Computed values

At the r²SCAN+rVV10 level, GaCl3 adsorbed on monolayer MoS2 (freestanding) (molecularly adsorbed at 0.72 per nm²) shows a shortest interfacial Ga-S bond, adsorbate Ga to substrate S of 2.62 Å and a largest change in gallium-chlorine bond length on adsorption of 0.030 Å.